According to RPA+ on r2SCAN's orbitals, interstitial N diffusion in Si (diamond-cubic, singly negative) (remark: r2SCAN's gap at that k-point is only 0.36 eV in one structure, and the RPA is unsure at small gaps) has a 3D migration barrier of 0.43 eV.

According to r2SCAN+rVV10 with HSE06 band edges, Ga on Ge's site in Ge4SeS3 in P-1 (site 2i at 0.38 0.25 0.88, in the growth that favours it most) has a defect formation energy at mid-gap of 0.86 eV.

According to r2SCAN with HSE06 band edges, As on Ga's site in luzonite Ga3AlAs4 in P-43m (in the growth that favours it most) (remark: further charges may be stable) has a formation energy in the +2 charge state with the Fermi level at the valence band maximum of 0.33 eV, a formation energy in the +1 charge state with the Fermi level at the valence band maximum of 0.75 eV and a formation energy in the 0 charge state with the Fermi level at the valence band maximum of 1.62 eV.

At the r²SCAN level, the (001) face of Hf2NiRuSb2 in I-42d, tetragonal (terminated by Ni (out of NiRu), with Hf2Sb2 beneath) shows a vacuum work function of 3.74 eV.

According to r2SCAN with HSE06 band edges, an O self-interstitial (O(i)) in 2H delafossite AgCoO2 (remark: further charges may be stable) has a ZPL (h⁺ capture at q = -1) of 2.43 eV, a d_FC (hole capture, initial charge state -1) of 0.76 eV, a free-to-bound emission peak (radiative hole capture, initial q = -1) of 1.67 eV and an emission FWHM at 300 K for hole capture in charge state -1 of 0.47 eV.

According to r2SCAN+rVV10 with HSE06 band edges, Sb incorporated on the Sn sublattice (SbSn) in Ag2CdSnS4 in Pc, monoclinic (remark: further charges may be stable) has a transition level ε(+/−) measured from the VBM of 1.05 eV and a transition level ε(+/−) measured down from the CBM of 0.53 eV.

According to r²SCAN, the (331) face of NbN in Fm-3m, cubic (terminated by half a layer of Nb, with N beneath) has a mean in-plane tensile surface stress of 0.6 N/m.

According to r2SCAN+rVV10, RbInGe2Br8 in P-1 has an energy above the convex hull of 76 meV/atom, a cohesive energy of 2.85 eV atom⁻¹ and a density of 4.07 g cm⁻³.